DFT results

## wurtzite aluminum nitride, complex formed by a C atom occupying a N lattice site and a Li atom occupying an Al lattice site, in its lowest form at each charge
DD-r²SCAN results
remark: the pair may not be bound; not checked against measurements
(−2/−3) CTL above the VBM: 4.71 eV
linear pressure coefficient of ε(-2/-3) − E_VBM: 13 meV/GPa
pressure coefficient of the (-2/-3) transition level relative to the conduction band, as depth below the CBM: 30 meV/GPa

## thermal ALD of Mo on Mo(110) from Mo((CH3)3CN)2(N(CH3)2)2, then H2, doses: 10 Pa for 2 s then 100 Pa for 10 s, with 5 s purges
a mean-field microkinetic model on optB88-vdW//rev-vdW-DF2 (worse than guessing on published processes) results
remark: this model missed its lab check; the model has no sink for the precursor's carbon, so any that stays limits growth; no growth of Mo, with solid C favoured; that may be false, as this functional puts deposition too far uphill
net Mo loading per cycle at T = 100 °C: 0.00 atoms/nm²
net Mo loading per cycle at T = 200 °C: 0.00 atoms/nm²
net Mo loading per cycle at T = 300 °C: 0.00 atoms/nm²
net Mo loading per cycle at T = 400 °C: 0.00 atoms/nm²

## clean (110) facet of W, reaction Hf(OtBu)4 → C16H35HfO4* + H* (by C-H scission; Hf(OtBu)4 = tetrakis(tert-butoxo)hafnium) at a full inhibitor layer of acetic acid (bound by AcOH → C2H3O2* + ½ H2; 7.4 per nm²), less one molecule per cell,, 1.48 nm² cell
r²SCAN+rVV10 results
remark: not checked against measurements
reaction energy from the separated reactants to the adsorbed products: 2.28 eV

## amorphous SiO2 with 4.1 OH per nm², reaction O-H* + SiH3(NEt2) → O-SiH3* + HNEt2 (first ligand exchange), 1.45 nm² cell
r²SCAN+rVV10 results
remark: this method missed its lab check on barriers; one patch of a glass that a learned potential made
energy barrier measured from an intermediate: 0.22 eV
ETS − E(separated reactants): -0.90 eV
reverse barrier from the adsorbed products: 0.34 eV
overall kinetic barrier for reaction and desorption (largest cumulative climb between any state and a later one): 0.56 eV

## elementary step CCN* + * → C2* + N* on tetragonal WSi2(112) with Si termination
RPBE//rev-vdW-DF2 results
remark: a much lower path may exist
activation energy from the adsorbed reactant: 2.04 eV

## [Mo(NO3)(H2O)5]2+ cation in aqueous media, octahedral, quartet, ligand bound by 1 O; ligand, in any protonation state: nitrate
ωB97M-V/SMD//B3LYP-D4 with no outer waters results
Mo charge in Knizia's intrinsic atomic orbital scheme: 1.58 e
NO3 ligand group charge from intrinsic atomic orbital analysis: -0.67 e
mean IAO partial charge on the H₂O ligands: 0.22 e
q_IAO(most positive H): 0.453 e
atomic spin population of molybdenum: 2.87

## SnLuLi (P63mc), r2SCAN structure
r²SCAN+SOC results
resistivity–mean free path product for transport along a, constant-λ approximation: 49.9 ×10⁻¹⁶ Ω m²
(ρ₀λ)_c, constant mean free path: 63.1 ×10⁻¹⁶ Ω m²
resistivity scaling figure of merit ρλ (constant-λ approximation, from orientation-averaged σ): 53.6 ×10⁻¹⁶ Ω m²

## isolated Mo adatom on Cu(111) whose top layer contains Ni at a fraction of 1/4
RPBE results
remark: the same calculation in r2SCAN+rVV10 missed its lab check on metal adatoms; the added element's arrangement is assumed
atomic adsorption energy with respect to the isolated atom (negative means binding): -2.404 eV

## amorphous hydrogenated silicon carbonitride (a-SiCN:H) containing 21 at.% hydrogen (Si46N32C26H28 model), one HCl molecule, at one cell's lowest site, centred 2.68 Å from the nearest atom of the undisturbed glass, closest contact H to N 1.68 Å, at rest
r²SCAN+rVV10 results
remark: the glass is a bond-switching model; for the intact gas, which may also react with the glass
overall charge on the molecule by Bader partitioning: -0.09 e
guest molecule bond length: 1.361 Å
maximum displacement d_max of any glass atom: 0.15 Å
energy cost of deforming the glass: 0.06 eV

## non-crystalline Al2SiO5, reaction Si-O + NH3 → Si-NH2 + H-O of one molecule with one Si-O bond, at one 1.6 Å bond picked for a low product, with the attacked Si bonded to 4 O, and the leaving O to 1 Si and 1 Al at an angle of 156° to the bond
r²SCAN+rVV10 results
remark: a learned potential made the glass; the highest of 3 saddles; a higher saddle may lie on the way
calculated zone-centre energy gap of the cell at the reaction's saddle point: 4.29 eV

## a-Si3N4 with 4.3 NH2/nm² and 4.3 NH/nm², reaction N-H* + Ru(tmm)(CO)3 → N-Ru(CO)3(tmm·H)* (Ru(tmm)(CO)3 = tricarbonyl(trimethylenemethane)ruthenium) at a full inhibitor layer of HCOOH (bound by HCOOH + NH2* → CHO2* + NH3; 4.3 per nm²), less one molecule per cell,, 1.16 nm² cell, gas at 10 Pa
transition-state theory on rev-vdW-DF2//r²SCAN+rVV10 results
remark: not checked against measurements; from a constrained structure, not a true saddle; its edge-sharing tetrahedra may be unusually reactive; one patch of a glass that a learned potential made; the product can fall back, so it assumes a further step that takes 1 s; the slab has a lower form; the true top may be higher; with estimated vibrations
log10 of the net rate per site in s⁻¹ at 150 °C, ignoring competing reactions: -14.9
log10 of the net rate per site in s⁻¹ at 250 °C, ignoring competing reactions: -14.6
log10 of the net rate per site in s⁻¹ at 350 °C, ignoring competing reactions: -14.4

## SiBr2CH3 on the Si-terminated (10-12) surface of NbSi2
rev-vdW-DF2 results
remark: some starts fell apart, so it may be short-lived
q_ads (Bader): -0.42 e
ΔΦ (after minus before adsorption) at one adsorbate per 1.53 nm²: -0.12 eV
highest-frequency harmonic mode of the adsorbate: 3028 cm⁻¹